First-principles data

Calculations on MoO2 (molybdenum(IV) oxide) (#164) with DFT-LDA (remark: doubtful: it includes the strain energy of another functional's geometry) yield a total energy with respect to the Fd-3m structure of -12.57 meV per atom.
With PBE+D3(BJ), we obtain for LiIn (#221) (remark: doubtful: it includes the strain energy of another functional's geometry) a total energy with respect to the Fd-3m structure of -22.06 meV per atom.
Calculations on β-germanium(IV) nitride (#176) with PET-OMat-S (machine-learned potential) yield a total energy with respect to the Fd-3m structure of -108.5 meV per atom.
Calculations on willemite-II trisilicon tetranitride with GGA-PBEsol yield a total energy with respect to the Fd-3m structure of 6.44 meV per atom.
Calculations on CdAl (Pm-3m) with GGA-PBE (remark: doubtful: it includes the strain energy of another functional's geometry) yield a total energy with respect to the Fd-3m structure of 30.66 meV per atom.
Calculations on SnS2 (tin(IV) sulfide) (#122) with LDA (VWN) (remark: doubtful: it includes the strain energy of another functional's geometry) yield a total energy with respect to the Fd-3m structure of 131.1 meV per atom.
With GGA-PBE, we obtain for MgAg2 (#63) (remark: doubtful: it includes the strain energy of another functional's geometry) a total energy with respect to the Fd-3m structure of -90.49 meV per atom.
Calculations on tetragonal germanium oxide with WC yield a total energy with respect to the Fd-3m structure of -371.6 meV per atom.
Calculations on β-tin(IV) nitride with PBE+D3(BJ) yield a total energy with respect to the Fd-3m structure of 205.4 meV per atom.
With PET-OMat-S (machine-learned potential), we obtain for MnO2 (manganese(IV) oxide) (#141) (remark: not the ground state) a total energy with respect to the Fd-3m structure of 72.44 meV per atom.
Calculations on AlV2O4 (Fd-3m) (started as Imma) with MACE-MPA-0 (machine-learned potential) (remark: not the ground state) yield a total energy with respect to the Fd-3m structure of 0.00 meV per atom.
With PET-OMat-S (machine-learned potential), we obtain for LiZn (#166) a total energy with respect to the Fd-3m structure of 107.9 meV per atom.
Calculations on AuO2 (gold dioxide) (#225) with TPSS (remark: doubtful: it includes the strain energy of another functional's geometry) yield a total energy with respect to the Fd-3m structure of 192.0 meV per atom.